DFT results

Compound, Space group, System, Method, Remark, Result, experiment
SiSn, R3m, "neutral silicon monovacancy (V_{Si}) (next to 1 Si and 3 Sn), 32-atom cell, Si-rich", PET-OMAD-S (machine-learned potential), -, defect formation energy 1.7 eV, -
rock-salt PbTe(001) surface, -, 9.6 Å film, LDA, -, electron affinity 4.0 eV, PbTe (Fm-3m): electron affinity 4.6 eV
CdCl2-type CoCl2, -, "two-dimensional structure, 3 layers", HSE06, -, electron affinity 4.4 eV, -
α-PtO2, P-3m1, "two-dimensional structure, 3 layers", PET-MAD-S 1.6+D3(BJ) (machine-learned potential), -, cleavage energy 0.5 J/m², -
TiTaNbAl9, Fmm2, -, r2SCAN, -, density of states within about 0.4 eV of the Fermi level 0.256 states/eV per atom, -
In2Ga2AlP5, R3m, -, PBEsol, -, lowest optical phonon at the zone centre (negative if imaginary) 43.77 cm⁻¹, -
Al4As3P, P-43m, "neutral aluminum monovacancy (V_{Al}), 32-atom cell, from the pure elements", PBE, doubtful: it includes the strain energy of another functional's geometry, defect formation energy 4.2 eV, -
MnFePdNi, Pmm2, "(110) surface, 6.4 Å film", PBEsol, -, mean distance to the nearest neighbour 2.479 Å; distance between the film's outermost nuclei 4.519 Å; shortest distance between two atoms 2.410 Å, -
FeB-type TiSi, Pnma, -, RPBE, doubtful: it includes the strain energy of another functional's geometry, energy of formation -0.7 eV per atom, formation enthalpy -159 kJ/mol
pyrite-type PdSe2, -, "sulfur atom occupying a selenium lattice site (S_{Se}), 1 in 16", SevenNet-l3i5 (machine-learned potential), -, substitution energy 0.2 eV, -
NbS2Cl2, C2/m, "neutral lithium interstitial (Li_{i}), 30-atom cell, from the pure elements", PET-OMat-S+D3(BJ) (machine-learned potential), -, defect formation energy -1.6 eV, -
LiAuSn2(10-10) surface, P-3m1, 15.0 Å film, PBEsol, -, mean distance to the nearest neighbour 2.677 Å; distance between the film's outermost nuclei 12.55 Å; shortest distance between two atoms 2.585 Å, -